DFT results

Within r²SCAN, a cubic Y$_{2}$AgGa(110) slab (space group Fm$\bar{3}$m) is found to have a ΔE_H$_{2}$O* (r2SCAN) of -1.08 eV, a ΔE_NH$_{3}$* (r2SCAN) of -1.07 eV and a r2SCAN adsorption energy difference (H$_{2}$O minus NH$_{3}$) of -0.007 eV.

Within r²SCAN, a tetragonal Ag$_{7}$Al(201) slab (space group P4/mmm) (slab: large) is found to have a ΔE_H$_{2}$O* (r2SCAN) of -0.35 eV, a ΔE_NH$_{3}$* (r2SCAN) of -0.68 eV and a r2SCAN adsorption energy difference (H$_{2}$O minus NH$_{3}$) of 0.33 eV.

a tetragonal UIr$_{2}$Ge$_{2}$(102) slab (space group P4/nmm) was studied in r²SCAN, where its ΔE_H$_{2}$O* (r2SCAN) equals -0.75 eV, its ΔE_NH$_{3}$* (r2SCAN) equals -0.96 eV and its r2SCAN adsorption energy difference (H$_{2}$O minus NH$_{3}$) equals 0.211 eV.

an orthorhombic Sr$_{4}$IrZn$_{3}$(001) slab (space group Pmm2) was studied in r²SCAN, where its ΔE_H$_{2}$O* (r2SCAN) equals -0.79 eV, its ΔE_NH$_{3}$* (r2SCAN) equals -0.64 eV and its r2SCAN adsorption energy difference (H$_{2}$O minus NH$_{3}$) equals -0.144 eV.

Within r²SCAN, a perovskite-type ScRh$_{3}$B(100) slab is found to have a ΔE_H$_{2}$O* (r2SCAN) of -0.84 eV, a ΔE_NH$_{3}$* (r2SCAN) of -1.03 eV and a r2SCAN adsorption energy difference (H$_{2}$O minus NH$_{3}$) of 0.187 eV.

The (110) surface of TiTaMo (space group I4mm) (slab: large) was studied in r²SCAN, where its ΔE_H$_{2}$O* (r2SCAN) equals -0.77 eV, its ΔE_NH$_{3}$* (r2SCAN) equals -0.95 eV and its r2SCAN adsorption energy difference (H$_{2}$O minus NH$_{3}$) equals 0.183 eV.

The (0001) surface of SrNi4O8 (space group R-3m) was studied in r²SCAN, where its ΔE_H$_{2}$O* (r2SCAN) equals -1.45 eV, its ΔE_NH$_{3}$* (r2SCAN) equals -1.18 eV and its r2SCAN adsorption energy difference (H$_{2}$O minus NH$_{3}$) equals -0.27 eV.

Within r²SCAN, a cubic LaIr$_{2}$(111) slab (space group Fd$\bar{3}$m) is found to have a ΔE_H$_{2}$O* (r2SCAN) of -0.89 eV, a ΔE_NH$_{3}$* (r2SCAN) of -0.81 eV and a r2SCAN adsorption energy difference (H$_{2}$O minus NH$_{3}$) of -0.085 eV.

a tetragonal CaCu$_{2}$Ge$_{2}$(103) slab (space group I4/mmm) was studied in r²SCAN, where its ΔE_H$_{2}$O* (r2SCAN) equals -0.68 eV, its ΔE_NH$_{3}$* (r2SCAN) equals -0.80 eV and its r2SCAN adsorption energy difference (H$_{2}$O minus NH$_{3}$) equals 0.115 eV.

Within r²SCAN, a hexagonal PrNiZn(11$\bar{2}$1) slab (space group P$\bar{6}$2m) is found to have a ΔE_H$_{2}$O* (r2SCAN) of -0.83 eV, a ΔE_NH$_{3}$* (r2SCAN) of -0.89 eV and a r2SCAN adsorption energy difference (H$_{2}$O minus NH$_{3}$) of 0.060 eV.

Within r²SCAN, an orthorhombic PuCu$_{6}$Ga$_{6}$(010) slab (space group Immm) is found to have a ΔE_H$_{2}$O* (r2SCAN) of -0.61 eV, a ΔE_NH$_{3}$* (r2SCAN) of -1.00 eV and a r2SCAN adsorption energy difference (H$_{2}$O minus NH$_{3}$) of 0.383 eV.

orthorhombic PrCu₂Al(131) surface (space group Cmcm) (slab: large) was studied in r²SCAN, where its ΔE_H$_{2}$O* (r2SCAN) equals -0.93 eV, its ΔE_NH$_{3}$* (r2SCAN) equals -0.95 eV and its r2SCAN adsorption energy difference (H$_{2}$O minus NH$_{3}$) equals 0.015 eV.

Within r²SCAN, an orthorhombic Mn$_{2}$Co$_{3}$Si(010) slab (space group Cmmm) is found to have a ΔE_H$_{2}$O* (r2SCAN) of -0.50 eV, a ΔE_NH$_{3}$* (r2SCAN) of -0.79 eV and a r2SCAN adsorption energy difference (H$_{2}$O minus NH$_{3}$) of 0.29 eV.

Within r²SCAN, an orthorhombic YRhSi(210) slab (space group Pnma) (slab: large) is found to have a ΔE_H$_{2}$O* (r2SCAN) of -0.98 eV, a ΔE_NH$_{3}$* (r2SCAN) of -1.11 eV and a r2SCAN adsorption energy difference (H$_{2}$O minus NH$_{3}$) of 0.131 eV.

an orthorhombic FeCoB$_{2}$(102) slab (space group Pmc2$_{1}$) was studied in r²SCAN, where its ΔE_H$_{2}$O* (r2SCAN) equals -0.63 eV, its ΔE_NH$_{3}$* (r2SCAN) equals -1.01 eV and its r2SCAN adsorption energy difference (H$_{2}$O minus NH$_{3}$) equals 0.381 eV.

Within r²SCAN, the (0001) surface of CaCu5-type YCu5 (space group P6/mmm) (slab: large) is found to have a ΔE_H$_{2}$O* (r2SCAN) of -0.92 eV, a ΔE_NH$_{3}$* (r2SCAN) of -1.11 eV and a r2SCAN adsorption energy difference (H$_{2}$O minus NH$_{3}$) of 0.186 eV.

a trigonal V$_{2}$Ru$_{3}$In(0001) slab (space group P$\bar{3}$m1) (slab: large) was studied in r²SCAN, where its ΔE_H$_{2}$O* (r2SCAN) equals -0.69 eV, its ΔE_NH$_{3}$* (r2SCAN) equals -1.00 eV and its r2SCAN adsorption energy difference (H$_{2}$O minus NH$_{3}$) equals 0.313 eV.

a tetragonal Pt$_{4}$Cu$_{3}$Ge(114) slab (space group I4/mmm) was studied in r²SCAN, where its ΔE_H$_{2}$O* (r2SCAN) equals -0.46 eV, its ΔE_NH$_{3}$* (r2SCAN) equals -0.85 eV and its r2SCAN adsorption energy difference (H$_{2}$O minus NH$_{3}$) equals 0.39 eV.

an orthorhombic TiCoNi$_{2}$(100) slab (space group Amm2) was studied in r²SCAN, where its ΔE_H$_{2}$O* (r2SCAN) equals -0.97 eV, its ΔE_NH$_{3}$* (r2SCAN) equals -1.28 eV and its r2SCAN adsorption energy difference (H$_{2}$O minus NH$_{3}$) equals 0.309 eV.

an orthorhombic VW$_{2}$B$_{4}$(112) slab (space group Immm) was studied in r²SCAN, where its ΔE_H$_{2}$O* (r2SCAN) equals -0.83 eV, its ΔE_NH$_{3}$* (r2SCAN) equals -1.30 eV and its r2SCAN adsorption energy difference (H$_{2}$O minus NH$_{3}$) equals 0.473 eV.

Within r²SCAN, the (100) surface of HfMoAl (space group Amm2) is found to have a ΔE_H$_{2}$O* (r2SCAN) of -1.09 eV, a ΔE_NH$_{3}$* (r2SCAN) of -1.38 eV and a r2SCAN adsorption energy difference (H$_{2}$O minus NH$_{3}$) of 0.291 eV.

a tetragonal FeCu$_{2}$Al$_{4}$(100) slab (space group I4/mmm) was studied in r²SCAN, where its ΔE_H$_{2}$O* (r2SCAN) equals -0.62 eV, its ΔE_NH$_{3}$* (r2SCAN) equals -1.01 eV and its r2SCAN adsorption energy difference (H$_{2}$O minus NH$_{3}$) equals 0.396 eV.

C15 YIr$_{2}$ (space group Fd$\bar{3}$m) was studied in r²SCAN (remark: −1.16 eV and −1.04 eV on other faces), where its ΔE_H$_{2}$O* (r2SCAN) equals -1.24 eV.

Within r²SCAN, the (131) surface of RuIr5 (space group Cmmm) is found to have a ΔE_H$_{2}$O* (r2SCAN) of -0.68 eV, a ΔE_NH$_{3}$* (r2SCAN) of -1.26 eV and a r2SCAN adsorption energy difference (H$_{2}$O minus NH$_{3}$) of 0.581 eV.

a cubic MgIr$_{7}$(111) slab (space group Fm$\bar{3}$m) was studied in r²SCAN, where its ΔE_H$_{2}$O* (r2SCAN) equals -0.77 eV, its ΔE_NH$_{3}$* (r2SCAN) equals -1.18 eV and its r2SCAN adsorption energy difference (H$_{2}$O minus NH$_{3}$) equals 0.411 eV.

a gamma′-trinickel aluminide(111) slab (space group Pm$\bar{3}$m) was studied in r²SCAN, where its ΔE_H$_{2}$O* (r2SCAN) equals -0.38 eV, its ΔE_NH$_{3}$* (r2SCAN) equals -0.79 eV and its r2SCAN adsorption energy difference (H$_{2}$O minus NH$_{3}$) equals 0.408 eV.

Within r²SCAN, a cubic CaCu$_{3}$Mn$_{2}$Ru$_{2}$O$_{12}$(110) slab (space group Pn$\bar{3}$) (slab: large) is found to have a ΔE_H$_{2}$O* (r2SCAN) of -0.81 eV, a ΔE_NH$_{3}$* (r2SCAN) of -1.70 eV and a r2SCAN adsorption energy difference (H$_{2}$O minus NH$_{3}$) of 0.891 eV.

Within r²SCAN, the (001) surface of BaRu2P2 (space group I4/mmm) is found to have a ΔE_H$_{2}$O* (r2SCAN) of -0.79 eV, a ΔE_NH$_{3}$* (r2SCAN) of -0.45 eV and a r2SCAN adsorption energy difference (H$_{2}$O minus NH$_{3}$) of -0.349 eV.

a hexagonal CeIr$_{3}$B$_{2}$(10$\bar{1}$1) slab (space group P6/mmm) was studied in r²SCAN, where its ΔE_H$_{2}$O* (r2SCAN) equals -0.97 eV, its ΔE_NH$_{3}$* (r2SCAN) equals -1.24 eV and its r2SCAN adsorption energy difference (H$_{2}$O minus NH$_{3}$) equals 0.274 eV.